First-principles data

CH3OH* dissociation into CH2OH* + H* on the Ir(111) surface at an acac coverage of 1.9 nm⁻² (1.61 nm² cell, acac: acetylacetonate) was studied in rev-vdW-DF2 (remark: not checked against measurements), where its reaction energy for separately adsorbed reactants and products equals -0.14 eV. Within RPBE//rev-vdW-DF2, the reaction Rh(EtCp)(cod)* + O* → Rh(cyclo[C(CHCH3)CHCHCHCH])(cod)* + OH* on Rh(211) (cod: 1,5-cyclooctadiene) (remark: this method puts whole depositions too far uphill; an adsorbate's ring lies on the surface, and has nearly left its metal; a bond is so stretched that an adsorbate may be little more than its pieces) is found to have a reaction energy for separately adsorbed reactants and products of -1.32 eV.